According to r²SCAN+rVV10, Pd substituting for Mn in L12 MnPt3 [Pm-3m] (1 in 8) has a D(E) averaged from about 0.4 eV below to about 0.4 eV above EF of 0.788 states/eV per atom, a spin polarization P close to the Fermi level of 6.60 %, a total spin moment ms of the cell of 31.43 μB and a maximum local spin moment of 4.143 μB.

According to LDA, vanadium substituting for Ti in ordered Zr0.5Ti0.5Fe [P4/mmm] (1-in-8 replacement) has a D(E) averaged from about 0.4 eV below to about 0.4 eV above EF of 0.813 states/eV per atom.

According to MS1, Cd substituting for Al in Mo3Al2C [P4132] (1 in 8) has a D(E) averaged from about 0.4 eV below to about 0.4 eV above EF of 0.602 states/eV per atom.

According to rMS-RPBEl, Ag substituting for Ni in CuAl2-type NiTa2 [I4/mcm] (1-in-8 replacement) has a D(E) averaged from about 0.4 eV below to about 0.4 eV above EF of 0.896 states/eV per atom.

According to r²SCAN+SOC, Al3Ga2RuSc3 [P31m] has a D(E) averaged from about 0.4 eV below to about 0.4 eV above EF of 0.507 states/eV per atom.

At the r²SCAN+rVV10 level, Mo3ZrS6Te2 [P3m1] shows a D(E) averaged from about 0.4 eV below to about 0.4 eV above EF of 0.203 states/eV per atom.

According to r²SCAN, As substituting for Ge (site 1 of 4) in LaYNi2Ge4 [C2] (1 in 16) has a D(E) averaged from about 0.4 eV below to about 0.4 eV above EF of 0.397 states/eV per atom.

At the HSE12 level, Ni substituting for Pt (site 2 of 2) in Pt3Fe [P4/mmm] (1-in-24 replacement) shows a D(E) averaged from about 0.4 eV below to about 0.4 eV above EF of 0.332 states/eV per atom, a spin polarization P close to the Fermi level of -10.25 % and a maximum local spin moment of 4.026 μB.